DFT results

r²SCAN predicts that Al3NP2 in I-4m2, #119 has a softest optical mode frequency at q = 0 (negative if unstable) of 141.2 cm^-1.
PBEsol predicts that Al3PAs2 in P3m1, #156 ((0001) in-plane biaxial strain of +1%, no out-of-plane cell relaxation) has a softest optical mode frequency at q = 0 (negative if unstable) of 66.56 cm^-1 and a mean electronic dielectric constant ε∞ of 9.199.
r²SCAN gives YSc2N3 in I4/mmm (+0.8% biaxial strain in the (001) plane) a softest optical mode frequency at q = 0 (negative if unstable) of 153.1 cm^-1.
PBEsol gives ordered Cd0.5Hg0.5S0.5Te0.5 in P3m1, #156 (under biaxial strain of +2% in the (0001) plane) a softest optical mode frequency at q = 0 (negative if unstable) of 23.47 cm^-1.